[r2SCAN with semicore states] low-density amorphous InGaZnO4 (5.53 g/cm³), In atom (bonded to 6 O at 2.11 to 2.32 Å) (the lower in coupling of 2 such), undefected host, quenched structure no. 5 (remark: such values missed their lab check, which had only other elements; a learned potential made the glass): ¹¹⁵In NQCC (C_Q) = -238 MHz
[r2SCAN with semicore states] amorphous In2O3 (a-In2O3), In atom (bonded to 6 O at 2.09 to 2.52 Å), undefected host, quenched structure no. 2 (remark: such values missed their lab check, which had only other elements; a learned potential made the glass): ¹¹⁵In NQCC (C_Q) = 353 MHz
[LAK on r2SCAN geometries] amorphous 2:1:1 indium-gallium-zinc oxide, In atom (bonded to 5 O at 2.06 to 2.36 Å), undefected host, quenched structure no. 2 (remark: such values missed their lab check, which had only other elements; a learned potential made the glass): ¹¹⁵In NQCC (C_Q) = 243 MHz
[LAK on r2SCAN geometries] amorphous In-Ga-Zn oxide (In:Ga:Zn = 2:2:1), In atom (bonded to 5 O; 3.44 Å from the defect) at interstitial H (charge -1; as H on metal; nearest metals In at 1.9 Å, In at 1.9 Å, Zn at 3.0 Å, Ga at 3.3 Å and In at 3.4 Å) (remark: such values missed their lab check, which had only other elements; a learned potential made the glass; usually not the lowest form at this charge): ¹¹⁵In NQCC (C_Q) = -133 MHz